Calculated properties

crystal; symmetry; system; functional; remark; axial ⁹¹Zr hyperfine coupling b (A∥ = a + 2b) [MHz]
monoclinic ZrO2; -; Mg_Zr-Ta_Zr, charge 0, spin 1/2, about C1 symmetry, nucleus: Zr with 7 O at 2.06 to 2.26 Å, 2.26 Å from the atom with the most spin; DD-PBE0 on HSE06 geometries; "this charge is never the stable one; the isotropic part lacks core polarization"; 0.41
Hf1 O4 Zr1; Pc; F_O-N_O, polar orthorhombic phase, Hf and Zr in alternate (001) planes, charge +1, spin 1/2, on the O site with 1 Hf and 2 Zr at a mean 2.11 Å and the O site with 2 Hf and 1 Zr at a mean 2.11 Å, about C1 symmetry, nucleus: Zr with 6 O at 2.03 to 2.30 Å and 1 N at 2.22 Å, 2.22 Å from the atom with the most spin; HSE; "this charge is never the stable one; the isotropic part lacks core polarization"; -0.60